First-principles data

[HSE12] AlGe₃Pt₄Sr₂ [No. 115]: mean density of states in a window of roughly ±0.4 eV centred on EF = 0.401 states/eV per atom
[PBEsol] NiSSb [No. 198]: mean density of states in a window of roughly ±0.4 eV centred on EF = 0.453 states/eV per atom